Calculated properties

compound, case, functional, result
the second transition state in the aqueous oxidation of the Si-Si bond of SiH2(OH)-SiH(SiH3)2 (a cluster model of silicon) by peracetic acid, "3 further explicit waters, etchant at 1 mol/L, multistep oxidation; at this point: H transfer", B3LYP-D4/C-PCM, Si-Si distance (bond to the leaving group) 2.362 Å; magnitude of the imaginary frequency 304 cm-1
third transition state in the aqueous cleavage of the Si-Si bond of Si(SiH3)2(OH)-SiH3 (a cluster model of silicon) by F⁻, "2 further explicit waters, etchant at 1 mol/L, associative path; at this point: H transfer", B3LYP-D4/C-PCM, Si-Si distance (bond to the leaving group) 4.068 Å; magnitude of the imaginary frequency 700 cm-1
"intermediate in the aqueous oxidation of the Si-Si bond of SiF-Si at a corner of a ten-atom cage cut from silicon and capped with H, as on a (111) face (a cluster model of silicon) by H2O2", "3 further explicit waters, etchant at 1 mol/L, multistep oxidation; at this point: adduct", B3LYP-D4/C-PCM, Si-Si distance (bond to the leaving group) 2.464 Å; Si-O distance (new bond) 1.760 Å; angle between the new bond and the bond to the leaving group 78 degrees
first transition state in the aqueous oxidation of the Si-Si bond of Si(SiH3)(CH3)(OH)-SiH3 (a cluster model of silicon with carbon) by HO2⁻, "3 further explicit waters, etchant at 1 mol/L, multistep oxidation; at this point: Si-O forms", B3LYP-D4/C-PCM, Si-Si distance (bond to the leaving group) 2.355 Å; magnitude of the imaginary frequency 63 cm-1; Si-O distance (forming bond) 2.406 Å; angle between the forming bond and the bond to the leaving group 81 degrees
the first transition state in the aqueous cleavage of the Si-Si bond of Si(GeH3)2(OH)-SiH3 (a cluster model of SiGe) by F⁻, "3 further explicit waters, etchant at 1 mol/L, associative path; at this point: Si-F forms", B3LYP-D4/C-PCM, Si-Si distance (bond to the leaving group) 2.351 Å; magnitude of the imaginary frequency 79 cm-1; Si-F distance (forming bond) 2.091 Å; angle between the forming bond and the bond to the leaving group 80 degrees
the third transition state in the aqueous cleavage of the Si-Si bond of SiH2(OH)-SiF3 (a cluster model of silicon) by HF2⁻, "3 further explicit waters, etchant at 1 mol/L, associative path; at this point: Si-F forms and H transfer", B3LYP-D4/C-PCM, Si-Si distance (bond to the leaving group) 5.057 Å; magnitude of the imaginary frequency 206 cm-1; Si-F distance (forming bond) 2.237 Å; angle between the forming bond and the bond to the leaving group 87 degrees
"first intermediate in the aqueous cleavage of the Si-Si bond of SiH2-Si on an edge of a ten-atom cage cut from silicon and capped with H, as on a (100) face (a cluster model of silicon) by HF2⁻", "3 further explicit waters, etchant at 1 mol/L, associative path; at this point: adduct", B3LYP-D4/C-PCM, Si-Si distance (bond to the leaving group) 2.500 Å; Si-F distance (new bond) 1.863 Å; angle between the new bond and the bond to the leaving group 173 degrees
second transition state in the aqueous cleavage of the Si-Si bond of Si(OSiH3)(SiH3)(OH)-SiH3 (a cluster model of silicon with oxygen) by F⁻, "3 further explicit waters, etchant at 1 mol/L, associative path; at this point: Si-Si breaks and H transfer", B3LYP-D4/C-PCM, Si-Si distance (bond to the leaving group) 3.340 Å; magnitude of the imaginary frequency 48 cm-1
second intermediate in the aqueous oxidation of the Si-Si bond of SiH2(OH)-SiH2CH3 (a cluster model of carbon-doped silicon) by peracetic acid, "3 further explicit waters, etchant at 1 mol/L, multistep oxidation; at this point: adduct", B3LYP-D4/C-PCM, Si-Si distance (bond to the leaving group) 2.352 Å
second transition state in the aqueous cleavage of the Si-Si bond of SiH-Si under the dimer of a nine-atom cage cut from Si(100) and capped with H (a cluster model of silicon) by F⁻, "3 further explicit waters, etchant at 1 mol/L, direct path with no adduct; at this point: H transfer", B3LYP-D4/C-PCM, Si-Si distance (bond to the leaving group) 4.478 Å; magnitude of the imaginary frequency 1590 cm-1
second transition state in the aqueous oxidation of the Si-Si bond of Si(SiH3)2(OH)-SiH3 (a cluster model of silicon) by H2O2 with NH3, "3 further explicit waters, etchant at 1 mol/L, its parts already together, multistep oxidation; at this point: Si-O forms, Si-Si breaks, O-O breaks and H transfer", B3LYP-D4/C-PCM, Si-Si distance (bond to the leaving group) 2.480 Å; magnitude of the imaginary frequency 288 cm-1
intermediate in the aqueous oxidation of the Si-Si bond of Si(OSiH3)(SiH3)(OH)-SiH3 (a cluster model of silicon with oxygen) by peracetic acid, "3 further explicit waters, etchant at 1 mol/L, multistep oxidation; at this point: adduct", B3LYP-D4/C-PCM, Si-Si distance (bond to the leaving group) 2.358 Å
third transition state in the aqueous oxidation of the Si-Si bond of SiH2(OH)-SiH(SiH3)2 (a cluster model of silicon) by H2O2, "3 further explicit waters, etchant at 1 mol/L, multistep oxidation; at this point: Si-O forms, Si-Si breaks, O-O breaks and H transfer", B3LYP-D4/C-PCM, Si-Si distance (bond to the leaving group) 2.482 Å; magnitude of the imaginary frequency 496 cm-1
the intermediate in the aqueous cleavage of the Si-Si bond of Si(SiH3)(OH)2-SiH3 (a cluster model of silicon) by water (helped by NH3), "3 further explicit waters, etchant at 1 mol/L, associative path; at this point: adduct", B3LYP-D4/C-PCM, Si-Si distance (bond to the leaving group) 2.368 Å
second transition state in the aqueous cleavage of the Si-Si bond of Si(OH)F2-SiH3 (a cluster model of silicon) by water, "3 further explicit waters, in pure water, associative path; at this point: Si-Si breaks and 3 H transfers", B3LYP-D4/C-PCM, Si-Si distance (bond to the leaving group) 3.273 Å; magnitude of the imaginary frequency 166 cm-1
the first intermediate in the aqueous cleavage of the Si-Si bond of SiHF2-SiH3 (a cluster model of silicon) by OH⁻, "3 further explicit waters, etchant at 1 mol/L, associative path; at this point: adduct", B3LYP-D4/C-PCM, Si-Si distance (bond to the leaving group) 2.358 Å; Si-O distance (new bond) 1.701 Å; angle between the new bond and the bond to the leaving group 119 degrees